Computed values

compound & space group & theory & result \\
\hline
Y2NiIrZn & Imm2 & r2SCAN & n(Y 4d) per atom summed over filled states 2.2; DOS-weighted average of E − E$_{F}$ over occupied Y 4d states -2.49 eV; n(Ni 3d) per atom summed over filled states 8.9; DOS-weighted average of E − E$_{F}$ over occupied Ni 3d states -1.87 eV; n(Ir 5d) per atom summed over filled states 8.2; DOS-weighted average of E − E$_{F}$ over occupied Ir 5d states -2.72 eV \\
orthorhombic K5MnH8 & Cmmm, No. 65 & r2SCAN & n(K 3p) per atom summed over filled states 6.0; K 3p-band center vs. VBM (occupied states) -15.43 eV; n(Mn 3d) per atom summed over filled states 5.7; Mn 3d-band center vs. VBM (occupied states) -2.50 eV; n(H 1s) per atom summed over filled states 1.5; H 1s-band center vs. VBM (occupied states) -3.42 eV \\
AgSbTeSe & Cm & r2SCAN+rVV10 & n(Ag 4d) per atom summed over filled states 9.9; DOS-weighted average of E − E$_{F}$ over occupied Ag 4d states -3.69 eV; n(Sb 5s) per atom summed over filled states 1.8; DOS-weighted average of E − E$_{F}$ over occupied Sb 5s states -9.40 eV; n(Sb 5p) per atom summed over filled states 2.8; n(Te 5s) per atom summed over filled states 1.8 \\
YbPt2B & P6222 & r2SCAN & n(B 2p) per atom summed over filled states 2.5; DOS-weighted average of E − E$_{F}$ over occupied B 2p states -4.46 eV \\